{"formula": "tetragonal La2CuSiN4", "sg": "I-4", "xc": "r2SCAN meta-GGA", "cell volume per atom [Å^3/atom]": 13.5}